Computed values

a-InGaZnO4 (low density, 4.75 g/cc), O atom (bonded to 1 In, 1 Ga and 1 Zn; 3.13 Å from the defect) at an O vacancy (charge 0; the missing O was bonded to 1 In and 1 Ga; nearest metals In at 1.6 Å, Ga at 1.6 Å, In at 3.2 Å, Zn at 3.6 Å and Ga at 3.8 Å) | DFT (r2SCAN) (remark: such values missed their lab check; a learned potential made the glass) | ¹⁷O C_Q: 3.78 MHz | asymmetry parameter η of the electric field gradient tensor: 0.14